DFT results

compound	space group	method	remark	highest zone-center phonon [cm⁻¹]
WRhCoCu	F-43m, #216	DFT-HSE06	without LO-TO splitting	226